hexagonal lutetium sulfide LuS in P63/mmc, No. 194; PBE (remark: doubtful: it includes the strain energy of another functional's geometry); energy relative to the rocksalt structure: 81.11 meV/atom
rock-salt AgCl, started as P21/m; r²SCAN (remark: doubtful: it includes the strain energy of another functional's geometry); energy relative to the rocksalt structure: 0.16 meV/atom
hexagonal yttrium nitride YN in P63/mmc, No. 194, started as NiAs type; PBEsol; energy relative to the rocksalt structure: 364.4 meV/atom
alpha-GeS; optB88-vdW; energy relative to the rocksalt structure: -53.45 meV/atom
h-MgO in P63/mmc, No. 194; MACE-MPA-0 (machine-learned potential); energy relative to the rocksalt structure: 42.71 meV/atom
hexagonal potassium bromide KBr in P63/mmc, No. 194; PBEsol; energy relative to the rocksalt structure: 52.66 meV/atom
galena (PbS) in Fm-3m, started as R3m; PW91 (remark: doubtful: it includes the strain energy of another functional's geometry); energy relative to the rocksalt structure: -0.02 meV/atom
CsCl-type LiBr; r²SCAN; energy relative to the rocksalt structure: 291.5 meV/atom
alpha-GeSe in Pnma, No. 62; rev-vdW-DF2; energy relative to the rocksalt structure: -3.26 meV/atom
cubic GeTe in F-43m, No. 216; r²SCAN (remark: doubtful: it includes the strain energy of another functional's geometry); energy relative to the rocksalt structure: 266.7 meV/atom
wurtzite AlSb in P63mc, started as wurtzite; PBE; energy relative to the rocksalt structure: -207.2 meV/atom
cubic calcium telluride CaTe in Pm-3m, No. 221; PET-OMat-S (machine-learned potential); energy relative to the rocksalt structure: 307.1 meV/atom
B2 PbTe; PET-MAD-S 1.6 (machine-learned potential); energy relative to the rocksalt structure: 275.4 meV/atom
hexagonal cesium bromide CsBr in P63/mmc, No. 194; PBEsol; energy relative to the rocksalt structure: 46.10 meV/atom
hexagonal zirconium nitride ZrN in P63/mmc, No. 194, started as P63/mmc; PET-OMat-S (machine-learned potential); energy relative to the rocksalt structure: 46.39 meV/atom
δ′-NbN; revPBE (remark: doubtful: it includes the strain energy of another functional's geometry); energy relative to the rocksalt structure: -152.4 meV/atom